DFT results

According to r2SCAN+rVV10//rev-vdW-DF2, the reaction Ir(acac)(CO)2(g) + 6 HCOOH(g) → Ir(s) + 13 CO(g) + 13/2 H2(g) + 3 H2O(g) (acac: acetylacetonate) (remark: this method missed its lab check, putting depositions too far uphill) has an electronic reaction energy of 15.39 eV, a reaction free energy with each gas at 1 bar (200 °C) of 2.82 eV, a reaction free energy with each gas at 1 bar (300 °C) of 0.63 eV and a reaction free energy with each gas at 1 bar (400 °C) of -1.55 eV.
At the DD-RSH-CAM level, Pt on Ge's site in zinc-blende GeSi in F-43m shows a highest stable charge of 1 e.
At the rev-vdW-DF2 level, the reaction Mo(OH)Cl2* → Mo(OH)Cl* + Cl* on Mo/N-terminated β-Mo2N(001) (remark: this method missed its lab check) shows an activation barrier from the adsorbed reactant of 0.04 eV.
According to r2SCAN, N_O in a-In2O3 (replacing O that was bonded to In at 2.06, 2.13, 2.21 and 2.44 Å, Fermi energy at the conduction band edge, with respect to ½N2 and ½O2) (remark: a learned potential made the glass; not checked against measurements, and a related check on crystals missed; one site in one model; in a larger cell the conduction band may take its electrons) has a formation energy (charge +1) of 5.05 eV.
At the optB88-vdW on rev-vdW-DF2 geometries level, an ordered monolayer of the phosphonic acid C8H19O3P (R-PO(OH)2 → RPO3H* + ½ H2, R = octyl) on bare Ru(0001) (3.97 molecules per nm², 1 per cell) (remark: this kind of calculation missed its lab check; such changes were mostly too negative; noisy by about 0.05 eV) shows a change in work function on coating of -2.48 eV.
At the HSE06 on r2SCAN geometries level, an O atom (bonded to 2 Ga and 1 Zn; 3.44 Å from the defect) at interstitial H (charge -1; as a hydroxyl; nearest metals Ga at 2.6 Å, In at 2.9 Å, In at 3.0 Å, Ga at 3.8 Å and Zn at 3.8 Å) in underdense amorphous InGaZnO4 of density 4.75 g/cm³ (remark: such values missed their lab check; a learned potential made the glass; metals trap two of the electrons, and in HSE06 such forms are almost never as stable as charge +1) shows a quadrupole coupling C_Q of ¹⁷O of 5.60 MHz.
At the PBEsol on r2SCAN geometries level, substitutional Ta on the Ti site in amorphous TiSi (mean value over the sites sampled) (remark: not checked against measurements; a learned potential made the glass) shows a substitution energy (against bulk Ta and bulk Ti) of 0.50 eV.
At the r2SCAN+rVV10 level, the reaction O-H* + Ru(EtCp)2 → O-Ru(EtCp)* + EtCpH (Ru(EtCp)2 = bis(ethylcyclopentadienyl)ruthenium) on methylated amorphous SiO2 (a model of SiOCH), with 2.8 Si-CH3 and 1.4 OH per nm² (1.45 nm² cell) (remark: one patch of a glass that a learned potential made; the slab may have a lower form) shows a H-C distance at the transition state (a bond that the reaction forms) of 1.35 Å, a Ru-O distance at the transition state (a bond that the reaction forms) of 2.17 Å, a O-H distance at the transition state (a bond that the reaction breaks) of 1.24 Å, a Ru-C distance at the transition state (a bond that the reaction breaks, shortest of 5) of 2.29 Å, a Ru-C distance at the transition state (a bond that the reaction breaks, longest of 5) of 3.12 Å and a lower bound on the transition state's imaginary frequency of 944 cm-1.
At the r2SCAN-D4//ωB97X-D3(BJ) level, the gas-phase dissociative ionization e⁻ + Ga(hfac) → Ga + hfac⁺ (rearranged) + 2 e⁻ (hfac: hexafluoroacetylacetonato) (remark: not checked against measurements) shows a thermochemical threshold energy at 0 K of 14.68 eV.
At the scalar-relativistic r2SCAN level, a single gas-phase pair of neutral Be and Mg atoms (lowest state identified, negative values mean the magnesium end is negative) shows a dipole moment (2 Å apart) of 1.55 D, a dipole moment (2.2 Å apart) of 0.44 D, a dipole moment (2.4 Å apart) of 0.49 D and a dipole moment (2.6 Å apart) of 0.52 D.
At the rev-vdW-DF2 level, Ta(CH3O)5* → Ta(CH3O)4* + CH3O* on Al-terminated Al3Ta(110) with 17.2 preadsorbed Al atoms/nm² (surface cell area 1.86 nm²) (remark: the barrier may be too high, as the path starts above the reactants' lowest state) shows a Ta-O distance in the transition state (breaking bond) of 2.28 Å, a magnitude of the transition state's imaginary frequency (rigid slab) of 26 cm-1, a net Bader charge on the adsorbate in the transition state of -2.00 e and a zero-point correction to the forward barrier of 0.03 eV.
At the LC-ωPBE-D3(BJ)/SMD//B3LYP-D4 level, Al–O bond cleavage in Al(OH)2(H2O)-OAl(OH)2(H2O) (a cluster model of Al2O3) by H3PO4 in aqueous solution (3 added explicit waters, c(etchant) = 1 mol/L, via initial addition of the new group to the metal) (remark: this method missed its lab check; includes the metal's uptake of water; the metal may hold too few waters; forms with a further bridge, which can be much lower, were left out) shows a Gibbs energy of the reactant complex relative to the separated reactants (25 °C) of -14.7 kJ/mol, a Gibbs energy of the first transition state relative to the separated reactants (Al-O forms, 25 °C) of 6.8 kJ/mol, a Gibbs energy of the intermediate relative to the separated reactants (with the bond whole and a new group other than water on the metal, 25 °C) of -60.4 kJ/mol, a Gibbs energy of the second transition state relative to the separated reactants (Al-O breaks, 25 °C) of -9.6 kJ/mol and a Gibbs energy of the product complex relative to the separated reactants (25 °C) of -38.2 kJ/mol.
At the LAK on r2SCAN geometries level, F-43m InAs with [Mg_In] = 1.1×10²¹ cm⁻³ (6.25% of In sites) (non-SOC calculation, ordered array of charge-neutral dopants, undoped r2SCAN+rVV10 cell parameters) (remark: not checked against measurements) shows a Fermi level below the valence band edge (undoped host with as many holes in rigid bands) of 0.273 eV and a density of states at the Fermi level (undoped host with as many holes in rigid bands) of 6.5e+21 per eV per cm³.
At the PBEsol (partly with r2SCAN force constants) + T-matrix and Boltzmann transport level, arsenic-site hydrogen in zinc-blende InAs in F-43m (1E20 defects/cm3 of charge +2, H shifted off its lattice site (interstitial-like, adjacent vacancy), phonon scattering by carriers not included) (remark: the same calculation in r2SCAN missed its lab check on dopants that give free carriers; the host's gap nearly or wholly closes in this functional) shows a mean phonon-defect scattering rate from the mass change alone (0.5 THz) of 0.030 ns⁻¹, a mean phonon-defect scattering rate from the mass change alone (1 THz) of 0.65 ns⁻¹, a mean phonon-defect scattering rate from the mass change alone (1.5 THz) of 8.9 ns⁻¹ and a mean phonon-defect scattering rate from the mass change alone (2 THz) of 13 ns⁻¹.
At the LAK on r2SCAN geometries level, a Zn atom (bonded to 4 O; 2.61 Å from the defect) at interstitial H (charge -1; as a hydroxyl; nearest metals Zn at 2.4 Å, Zn at 2.6 Å, Ga at 2.7 Å, In at 2.8 Å and In at 2.8 Å) in amorphous In-Ga-Zn oxide (In:Ga:Zn = 4:2:3) (remark: such values missed their lab check; a learned potential made the glass; metals trap two of the electrons, and in HSE06 such forms are almost never as stable as charge +1) shows a quadrupole coupling C_Q of ⁶⁷Zn of 21.9 MHz.
At the rev-vdW-DF2//r2SCAN+rVV10 level, the reaction Hf(SCH3)* + Cl* + CH3SH(g) → Hf(SCH3)2* + HCl(g) at a top Hf atom (originally bonded to 4 O and 3 Cl) on chlorinated m-HfO2(-111) with 9.2 Cl/nm² (1.31 nm² surface cell) (remark: not checked against measurements; includes the strain of a crowded layer; may include a rearrangement of the surface) shows a reaction energy of the ligand's uptake of 0.29 eV.
According to ωB97M-V/C-PCM//B3LYP-D4, the aqueous cleavage of the Si-O bond of Si(OH)3-OCH3 (a cluster model of deposited SiO2) by HF2⁻ (3 further explicit waters, etchant at 1 mol/L, an alternative to the lowest path found, associative path) (remark: this method missed its lab check) has a Gibbs energy barrier at 25 °C (largest rise from the reactants or any minimum reached first) of 57.8 kJ/mol.
At the ωB97M-V/SMD//B3LYP-D4 level, the first transition state in the aqueous cleavage of the Si-C bond of Si(OH)3-CH2SiH3 (a cluster model of SiC or SiCO) by OH⁻ (no further explicit waters, etchant at 1 mol/L, associative path; at this point: Si-O forms) shows a Si-C Wiberg bond order (bond to the leaving group) of 0.74, an intrinsic atomic orbital charge on the central Si of 1.81 e, an intrinsic atomic orbital charge on the leaving C of -1.13 e and a Si-O Wiberg bond order (forming bond) of 0.20.
At the transition-state theory on r2SCAN+rVV10 level, butylamine adsorbed on a-Al2O3 with a surface OH coverage of 7.2 per nm² (surface cell area 1.11 nm², p = 10 Pa) (remark: not checked against measurements; one patch of a glass that a learned potential made; the slab has a lower form) shows a log10 of the equilibrium fractional coverage by the intact molecule, ignoring reactions (250 °C) of 0.0.
According to ωB97M-V//PBE0-D3(BJ), the gas-phase reaction Ir(EtCp)(CO)2 → Ir(EtCp)(CO) + CO (remark: not checked against measurements; a ground state's spin is unsure) has a bond dissociation enthalpy at 298 K of 270.7 kJ/mol, a Gibbs energy of reaction at 298 K and 1 bar of 221 kJ/mol, a Gibbs energy of reaction at 500 K and 1 bar of 186 kJ/mol and a Gibbs energy of reaction at 700 K and 1 bar of 151 kJ/mol.
At the B2GP-PLYP-D3(BJ)//ωB97X-D3(BJ) level, the gas-phase dissociative electron attachment e⁻ + NOI → NO + I⁻ (remark: not checked against measurements) shows a thermochemical threshold energy at 0 K of -2.36 eV.
According to r2SCAN, Ni5Ga3 in Cmmm (with the a axis shorter than b) (remark: not checked against measurements) has a Fermi surface area summed over both spins of 23.5 Å⁻², a mean Fermi velocity of 4.40 ×10⁵ m/s and a density of states at the Fermi level of 0.470 states/(eV atom).
According to r2SCAN, vanadium (V, which isn't a vacancy) on Sn's site in rutile SnO2 in P42/mnm has a unpaired electrons (charge +1) of 0.0, a unpaired electrons (charge 0) of 1 and a local moment on the V atom (charge 0, in its PAW sphere) of 1.01 μB.
According to HSE06, wurtzite GaN containing 20.8 at.% scandium relative to total cations (fully relaxed, single Ga38Sc10N48 SQS) (remark: not checked against measurements) has an electromechanical coupling kt² of 5.0 %.